DFT results

crystal & space group & functional & average distance from the Zn site to its 8 nearest neighbors [Å] \\
\hline
Zn$_{2}$MgWO$_{6}$ & P2$_{1}$/c, No. 14 & r2SCAN & 2.363 \\